Computed values

initially bare bixbyite Y₂O₃(111) surface after replacement of 0.5 O/nm² with Cl (2 Cl per O replaced), surface area of 1.94 nm² per cell / r2SCAN+rVV10 (remark: from a provisional projection) / ⟨ICOHP⟩ of Cl–Y bonds, added Cl bound to 3 Y -2.24 eV / mean ICOBI per Cl–Y bond, added Cl with 3 Y neighbors 0.32